crystal, space group, system, functional, remark, top zone-centre optical mode [cm-1]
monoclinic Au2Rb5CsBr4, "C2/m, monoclinic", biaxially strained by -1.5% in the (001) plane, DFT-PBEsol, without LO-TO splitting, 91
orthorhombic Ti2SiGe, "Pmmm, orthorhombic", -, DFT-r2SCAN, without LO-TO splitting, 370